DFT results

| formula | space group | case | method | remark | result | measured |
|---|---|---|---|---|---|---|
| Cu2ZnGeTe4 | C2 | - | PBEsol | - | unit cell dimension a 8.474 Å; b-axis length 11.90 Å; lattice parameter c 5.992 Å; crystal density 6.025 g/cm³; mean nearest-neighbour (NN) spacing 2.562 Å; average bond length from Zn to its 4 closest atoms 2.620 Å | Cu2ZnGeTe4 (stannite, I-42m): density 6.067 g/cm³ (300 K, X-ray) |
| PdRh<sub>4</sub>V<sub>5</sub> | P4/mmm | - | TPSS | - | density of states within about 0.4 eV of the Fermi energy 1.050 states/eV per atom | - |
| (100)-oriented IrSr<sub>2</sub>O<sub>3</sub> surface | Immm | 3.6 Å thick film | PBEsol | doubtful | WF 2.26 eV | - |
| SiTeI | C2/m | selenium substitutional on tellurium, 8.33% Se doping | LDA | doubtful: the k-mesh, or the interpolation on it, may be too coarse | calculated maximum bandgap in the neighbourhood of the Fermi energy 0.985 eV; calculated energy gap between occupied and unoccupied states 0.985 eV | - |
| Y<sub>8</sub>As<sub>3</sub>Te<sub>4</sub>S | R-3m | chlorine substitutional on tellurium (site 2 of 2), 12.5% Cl doping | TM | - | density of states within about 0.4 eV of the Fermi energy 0.400 states/eV per atom | - |
| LaBaNO | Pca2<sub>1</sub> | - | rVV10 | - | calculated minimum vertical band gap 0.874 eV | - |
| AlGa<sub>4</sub>Zn<sub>3</sub>Ca<sub>2</sub> | P-4m2 | - | r2SCAN | - | unit cell dimension a 4.094 Å; lattice parameter c 11.23 Å | - |
| ordered Sr<sub>0.25</sub>Ca<sub>0.75</sub>ZrN<sub>2</sub> | C2/m | - | r2SCAN | - | volume 13.5 A^3/atom | - |
| YbCr2Si2 | I4/mmm | (100) surface, 7.4 Å film | PBEsol | doubtful | mean nearest-neighbour (NN) spacing 2.495 Å; geometric slab thickness excluding atomic radii 6.020 Å; smallest interatomic separation 2.373 Å | - |
| (100)-oriented TiHf<sub>2</sub>Si<sub>2</sub> surface | P4/mbm | 10.1 Å thick film | r2SCAN | - | density of states within about 0.2 eV of the Fermi energy 0.891 states/eV per atom | - |
| K3Na3BiSb | Cm | - | PET-OMat-S (machine-learned potential) | - | ΔH<sub>f</sub> -0.40 eV per atom | - |
| (100)-oriented IrCs<sub>2</sub>FCl<sub>5</sub> surface | I4mm | 10.7 Å thick film | HSE06 | - | valence band maximum below the vacuum level 6.98 eV | - |
| In8Se3S | Cm | - | HSEsol | - | density of states within about 0.4 eV of the Fermi energy 0.209 states/eV per atom; mixing enthalpy with respect to Cmcm In<sub>2</sub>Se and Cmcm In<sub>2</sub>S 2.669 meV per atom | - |
| PdTiGe | P-62m | niobium substitutional on palladium, 16.7% Nb doping | HISS+SOC | doubtful: this method may have relaxed the cell to another structure than the given one | density of states within about 0.4 eV of the Fermi energy 0.367 states/eV per atom | - |
| (100)-oriented Ni<sub>5</sub>Rh<sub>4</sub> surface | I4/mmm | 11.6 Å thick film | HSE06 | - | WF 4.13 eV | - |
| GaAuCr<sub>4</sub>C<sub>2</sub> | P-6m2 | neutral chromium-site vacancy (site 2 of 2), supercell of 32 atoms | GAM | doubtful | spin polarization ratio near the Fermi energy 24.16 %; cell spin magnetic moment 11.28 Bohr magnetons; largest single-site spin moment (m<sub>max</sub>) 1.953 Bohr magnetons | - |